Computed values

1. ordered PtS0.6Se1.2Te0.2 [P3m1]: r2SCAN+D3(BJ) unit cell dimension a 3.711 angstrom, c-axis length 25.77 angstrom
2. Ga3Fe2Mn [Cmmm]: r²SCAN D(E) averaged from about 0.4 eV below to about 0.4 eV above EF 0.391 states/eV per atom, maximum atom-resolved spin moment 3.340 μ_B
3. (10-10)-oriented CuAu5 surface [P-62m], 4.2 Å film: PBEsol D(E) averaged from about 0.2 eV below to about 0.2 eV above EF 0.252 states/eV per atom
4. GeCu2O4 [Fddd], Mo substituting for Ge, 1 in 4: r²SCAN (remark: doubtful) ΔE_sub -0.67 eV
5. CoFeLaB2 [I-4m2], neutral La on the Fe site, 25-atom cell, from the pure elements: PET-OMat-S (machine-learned potential) formation enthalpy 5.55 eV
6. GaZnMn2 [P4/mmm], substitutional In on the Ga site, 1 in 8: PBEsol D(E) averaged from about 0.4 eV below to about 0.4 eV above EF 0.582 states/eV per atom, spin polarization near EF -29.89 %, total spin magnetic moment of the cell 41.93 μ_B, maximum atom-resolved spin moment 2.675 μ_B
7. 2H-tantalum disulfide: SCAN+rVV10 D(E) averaged from about 0.4 eV below to about 0.4 eV above EF 0.615 states/eV per atom
8. CoB2SnO6 [R-3], substitutional N on the O site, 1 in 18: LDA (remark: doubtful: the moment doesn't fit the electron count, so bands are partly filled on this k-mesh) total spin magnetic moment of the cell 9.896 μ_B, maximum atom-resolved spin moment 2.670 μ_B
9. VCo2NiSi5 [Imm2]: PBEsol mean atomic volume 12.8 Å³ per atom
10. InAgSeTe [R3m], substitutional I on the Te site, 1 in 7: r²SCAN D(E) averaged from about 0.4 eV below to about 0.4 eV above EF 0.207 states/eV per atom
11. ordered Hf0.5Ti0.5TaSe4, substitutional Br on the Se site (site 1 of 8) in a sheet, 1 in 32: r²SCAN unit cell dimension a 3.590 angstrom, unit-cell edge length b 12.46 angstrom, vertical distance between the top and bottom atoms 3.414 angstrom, average nearest-neighbor distance at the 3-coordinate dopant site 2.815 angstrom, relative change in area per atom 0.315 %
12. (110)-oriented NiV surface [P4/nmm], 10.4 Å film: r2SCAN+rVV10 E_vac − EF 4.85 eV